- Cs1 Cu1 O1 (space group I4/mmm): r2SCAN+U shear modulus G 10 GPa, E 26 GPa
- F13 Li7 Mg3 O3 Sr3 (space group P4/nmm): DFT (r2SCAN) shear modulus G 52 GPa, E 128 GPa
- Cu2 Hg1 Zn2 (space group I4/mmm): r2SCAN+rVV10 net spin moment 0.00 μB/atom
- (1 1 1) Ca1 In2 La3 surface (space group P4/mmm): DFT (PBEsol) workfunction 3.12 eV
- (11-20) C14 P1 Si13 surface (space group R3): DFT (r2SCAN) γ_surf 3.23 J m-2
- As1 Ca1 Mg2 P1 (space group P3m1): DFT (r2SCAN) ion-clamped dielectric constant (r²SCAN) 7.35
- Pa1 Rh1 Sn1 (space group F-43m): DFT (r2SCAN) net spin moment 0.00 μB/atom
- La3NiRh2P3 (space group P63/mmc): DFT (r2SCAN) bulk modulus K 117 GPa
- Al2 C1 O1 (space group Pna21): hybrid DFT (HSE06) theoretical minimum direct energy gap 4.42 eV
- Pb2 S3 (space group R-3m): r2SCAN, from the optical spectrum intraband plasma frequency 3.67 eV
- Co4 Ge3 Sb6 Te3 (space group R-3), temperature: 300, bands: hse06, carriers: electrons, doping: 19: phonons at Γ and the response to a field (r2SCAN) ε_static as supplied to AMSET 33.5, effective polar optical phonon energy 26 meV
- As5 Si1 (space group P2/m), gap: HSE06, wavelength: 589, thickness: 500: r2SCAN with independent particles and HSE06's gap, where absorption reaches 1 per μm (remark: by direct transitions alone, 0.24 eV above the indirect gap) optical absorption edge taken at α = 1 μm⁻¹ 1.16 eV
- Ni2HgCd (space group Fdd2): DFT (r2SCAN) bulk modulus K 106 GPa
- AgScS2 (space group P3m1): r2SCAN+rVV10 energy relative to the most stable decomposition products 14 meV atom⁻¹
- La1 N4 O2 P2 Sc1 (space group C2/c): hybrid DFT (HSE06) cell volume per atom 11.7 Å³/atom
- Co8 Pt1 (space group I4/mmm): DFT (r2SCAN) formation energy from the elements -0.02 eV/atom